Compound & Space group & Case & Method & K$_0$ [GPa] \\
\hline
Ba₂NbIrO₆ & No. 225 & - & SevenNet-l3i5 (machine-learned potential) & 159 \\
CaNiSi2 & P63/mmc & - & PBEsol & 89 \\
ReRuFeAl & F-43m & on the lattice of MnRuFeAl & PBEsol & 379 \\
HfTi2N & Cmmm & - & SevenNet-l3i5 (machine-learned potential) & 114 \\
TaTi2C & Cmmm & - & PBEsol & 157 \\
ScInGaAlO6 & R3 & - & PBEsol & 144 \\
cadmium lead telluride Cd$_3$PbTe$_4$ & #221 & - & MACE-MPA-0 (machine-learned potential) & 41 \\
Cr2Co2C & R-3m & - & MACE-MPA-0 (machine-learned potential) & 214 \\
radium bismuth oxide RaBi$_2$O$_6$ & #162 & - & PET-MAD-S 1.6 (machine-learned potential) & 69 \\
scandium yttrium sulfide Sc$_2$YS & #166 & - & HSE06 & 63 \\
NaCuI6 & P-1 & - & PBEsol & 8 \\
VPd & P4/mmm & - & PET-OMat-S (machine-learned potential) & 183 \\
hexagonal Pd$_2$Ge & - & - & r2SCAN & 169 \\
IrGa intermetallic & #62 & - & PET-OMAD-S (machine-learned potential) & 195 \\
Sn$_2$Ge$_2$Pb$_3$ & #160 & - & PET-OMAD-S (machine-learned potential) & 38 \\
cesium zinc indium chloride CsZnInCl$_6$ & #149 & - & r2SCAN & 20 \\